In2AlGaO6 (indium aluminum gallium oxide) (R3) by DFT-PBE (remark: doubtful: it includes the strain energy of another functional's geometry) => energy of formation -1.9 eV per atom
MoSeTe (R3m), ultrathin sheet, 1 ML by PBE+D3(BJ) => mean distance to the nearest neighbour 2.596 Å, height between the outermost atoms 3.494 Å, lattice constant a 3.387 Å
B1 YN(110) surface, film thickness 8.6 Å by DFT-r2SCAN => ionization potential 2.6 eV
FeSb2 (iron antimonide) (Pnnm), (001) facet, film thickness 6.2 Å by DFT-PBEsol (remark: doubtful) => density of states within about 0.2 eV of the Fermi level 0.912 states/eV per atom